Within GGA-PBEsol, LaCu4In (F-43m) is found to have a lowest zone-center optical phonon frequency (negative if imaginary) of 104.2 1/cm.